Formula, Symmetry, System, Theory, Computed least direct gap [eV], expt.
Sn2ZnSr2OS6, No. 113, with r2SCAN cell and atomic positions, r2SCANh, 3.15, band gap = 3.52 eV (tetragonal)